First-principles data

[DFT (r2SCAN)] Ca2FeAlPO3 [P4/nmm]: largest local moment = 2.28 μB, magnetization = 0.00 T, magnitude of the spin polarisation P at the Fermi energy = 0.00 %, min(E_non-FM) − E_FM = -162 meV per magnetic atom
[DFT (PBEsol)] Ti6N5 [C2/m], (10-1) surface: E_surf = 1.77 J m⁻²
[Boltzmann equation in r²SCAN+U] double perovskite Ba2NiMoO6 [Fm-3m], temperature: 300 (remark: without scattering by spins): average κ_lat (r2SCAN+U, 300 K) = 6.59 W/m·K, smallest principal value of the lattice thermal conductivity tensor at 300 K from the Boltzmann transport equation with r²SCAN+U = 6.59 W/m·K, ratio of maximum to minimum directional lattice thermal conductivity at 300 K from the Boltzmann transport equation with r2SCAN+U = 1.00
[DFT (r2SCAN)] Sr2Pd3Tl5 [Cmc21]: magnetic moment per atom = 0.00 μ_B/atom
[AMSET without the carriers' screening of phonons (r²SCAN's bands fitted to HSE06's, with spin-orbit coupling)] Ag1 Al1 Cd2 Se4 [I-42m, no. 121]: μ_n at 600 K from AMSET = 119 cm2/V·s, peak n-type thermoelectric power factor S²σ at 600 K from AMSET = 4.0 μW/(cm K²), S (AMSET, n_e = 10¹⁹ cm⁻³, T = 600 K) = -163 uV/K, zT_max (n-type, 600 K, assumed κ_lat) = 0.20, AMSET-calculated n-type mobility at 600 K along the axis with the second-highest mobility = 116 cm2/V·s, Fröhlich scattering rate for electrons in the pristine material at 600 K = 86.9 per ps
[hybrid DFT (HSE06)] ordered Ge0.25Si0.75O2 [P3_221, no. 154]: calculated energy band gap = 6.97 eV
[DFT (r2SCAN)] Y2Pt3Ga5 [Cmc21]: calculated energy band gap = 0.00 eV
[hybrid DFT (HSE06)] Cu2 In1 S3 [Fdd2, no. 43]: calculated energy band gap = 0.00 eV